Computed values

When WNiRh2 (Pmmn, orthorhombic) is calculated with DFT (r2SCAN), the total DOS at the Fermi energy calculated with SOC is 0.68 per eV per atom and the spin-orbit-corrected cohesive energy E_coh is 5.89 eV per atom.
When LaCo4Sn12 (Im-3, cubic) is calculated with DFT (r2SCAN), the total DOS at the Fermi energy calculated with SOC is 0.50 per eV per atom.
We ran DFT (r2SCAN) on Zr2Ni9Sb (P4/mmm, tetragonal) and found that its total DOS at the Fermi energy calculated with SOC is 0.36 per eV per atom.
We ran DFT (r2SCAN) on HfTi2C (Cmmm) and found that its total DOS at the Fermi energy calculated with SOC is 0.73 per eV per atom and its spin-orbit-corrected cohesive energy E_coh is 6.23 eV per atom.
We ran DFT (r2SCAN) on ScTaNi2Pt4 (Pmm2) and found that its total DOS at the Fermi energy calculated with SOC is 0.54 per eV per atom and its spin-orbit-corrected cohesive energy E_coh is 5.91 eV per atom.
We ran DFT (r2SCAN) on Y2WCrSi2C (Cm, monoclinic) and found that its total DOS at the Fermi energy calculated with SOC is 0.27 per eV per atom and its spin-orbit-corrected cohesive energy E_coh is 5.74 eV per atom.
When AgPtBr2F4 (C2/m, monoclinic) is calculated with DFT (r2SCAN), the total DOS at the Fermi energy calculated with SOC is 0.39 per eV per atom.
We ran DFT (r2SCAN) on Pd8AgTe2 (C2/m, monoclinic) and found that its total DOS at the Fermi energy calculated with SOC is 0.47 per eV per atom.
We ran DFT (r2SCAN) on Sc6SnS4 (Cmcm) and found that its total DOS at the Fermi energy calculated with SOC is 0.53 per eV per atom.
When Ba2Au3SnSb4 (P-4m2, tetragonal) is calculated with r2SCAN+rVV10, the total DOS at the Fermi energy calculated with SOC is 0.28 per eV per atom.
We ran DFT (r2SCAN) on La2Au7Zn12 (P-3, trigonal) and found that its total DOS at the Fermi energy calculated with SOC is 0.40 per eV per atom.
When Sr2PdAuIn4 (Amm2, orthorhombic) is calculated with DFT (r2SCAN), the total DOS at the Fermi energy calculated with SOC is 0.38 per eV per atom.